Simulation summary

According to LDA, AlRhAgPt (No. 47) has a computed band gap of 0.00 eV.
At the HSE06@PBE level, M'-TaLuO₄ shows a computed band gap of 6.01 eV.